## MnB2 (P6/mmm)
LDA+SOC results
remark: not the ground state
net magnetic moment μ: 0.54 Bohr magnetons per atom
measured: saturation moment per atom = 0.0833 μB (AlB2 type, bulk magnetic measurements)

## CrHfN2 (I41/amd)
GGA-PBEsol results
bulk modulus B0: 257 GPa

## BaPbTi2S6 (P4/mmm), 1 + 1 superlattice
SCAN results
calculated energy gap: 0.00 eV

## Ti6AlSn (P-6m2), 1 + 1 superlattice
r²SCAN results
calculated energy gap: 0.00 eV

## CoCuAuNi2 (Pmn21), 2 + 2 superlattice
MACE-MPA-0 (machine-learned potential) results
mean atomic volume: 12.7 Å^3/atom

## TaNbCr3Co (P2/c), 2 + 2 superlattice
GGA-PBEsol results
calculated energy gap: 0.00 eV

## MnRhCoAl (F-43m)
SevenNet-l3i5 (machine-learned potential) results
GH: 44.68 GPa
aggregate Young's modulus Y (VRH): 123.2 GPa
second-order elastic constant C11: 189.5 GPa
second-order elastic constant C12: 159.1 GPa
second-order elastic constant C44: 88.41 GPa
maximum zone-centre phonon frequency ω_max of the modelled cell: 296.3 cm^-1

## BaSrAu2Si2 (P-6m2), 3 + 3 superlattice
r²SCAN results
mean atomic volume: 25.8 Å^3/atom